Computed values

3C-SiC [F-43m], Na on C's site, charge +2, 1 unpaired electron, Na relaxed off the site; DFT-r2SCAN; displacement of Na from the lattice site: 0.91 Å